Calculated properties

lithium iridium germanide (LiIr2Ge) [Fm-3m]
functional: r2SCAN
formation energy: -0.4 eV per atom

D03 TaW3
functional: r2SCAN
density: 18.65 g/cm³
energy above competing phases: 6 meV/atom
cohesive energy: 8.06 eV/atom
states at Fermi level: 0.40 per eV per atom

Ca24Mg7PdO32 [C2/m]
functional: PBE0
calculated band gap: 3.4 eV

Bi2MgO4 [P42/mbc]
functional: HSE06
calculated band gap: 3.5 eV

sodium tungsten oxide (Na15W4O20) [P-1]
functional: r2SCAN+U
calculated band gap: 0.6 eV

erbium copper oxide (ErCuO2) [P63/mmc]
functional: r2SCAN
bulk modulus: 137 GPa

BaThSc2IrGeN [P4/nmm]
functional: r2SCAN
bulk modulus: 58 GPa

YMgAlGeO6 [Ibca]
functional: r2SCAN
volume: 11 Å³ per atom